1. CoRuGa2 (space group P4/mmm, tetragonal): DFT (r2SCAN) nearest-neighbour bond length d(Co–Ga) 2.55 angstrom, nearest-neighbour bond length d(Ru–Ga) 2.55 angstrom
2. MnZrS3 (space group P21/m, monoclinic): hybrid DFT (HSE06) calculated VBM–CBM gap 1.34 eV
3. Rb6Ti2O7 (space group P21/c, monoclinic): DFT (r2SCAN) ΔH_f -2.39 eV atom⁻¹
4. AuGe3Te4 (space group Imm2, orthorhombic): r2SCAN+rVV10 Im ε_inter at ħω = 3 eV 13, Im ε_inter at ħω = 5 eV 3.0
5. Ti5Zn (space group Cmmm, orthorhombic): DFT (r2SCAN) g(E_F) 0.62 per eV per atom
6. SrPt4In (space group F-43m, cubic): DFT (r2SCAN) V/N 18.9 Å^3/atom
7. Ba2Ag3AuZn4 (space group P-4m2, tetragonal): DFT (r2SCAN) C_abs/V of a small sphere in water (400–700 nm) 23 μm²/μm³, C_abs/V of a small sphere in water (700–1350 nm) 4.6 μm²/μm³
8. Rb2NpBr4F2 (space group C2/m, monoclinic): r2SCAN+rVV10 shifted to the HSE06 gap direct optical absorption onset E_onset at 1 μm⁻¹ 4.03 eV, calculated absorption onset relative to the band gap 0.84 eV, direct optical absorption onset E_onset at 10 μm⁻¹ 5.62 eV, coefficient of direct absorption for 589 nm light 0.00 per μm, limiting efficiency of a 0.5-micrometre-thick solar cell based on the direct absorption spectrum 0.2 %